DFT (PBEsol) predicts that the Mn-Co-Ni compound Mn4CoNi15 (space group P4/mmm) has a density of states N(E) averaged over approximately EF ± 0.4 eV of 1.132 states/eV per atom, a spin polarisation near the Fermi level of -9.43 % and a largest on-site spin moment of 3.153 μB.
DFT (PBEsol) gives silver antimonide (Ag3Sb) (space group P63/mmc) a density of states N(E) averaged over approximately EF ± 0.4 eV of 0.269 states/eV per atom, a Hill-averaged shear modulus GH of 21.06 GPa, a Hill-averaged Young's modulus of 59.03 GPa, an elastic stiffness constant C11 of 120.8 GPa, an elastic stiffness constant C12 of 87.73 GPa and an elastic stiffness constant C13 of 86.15 GPa.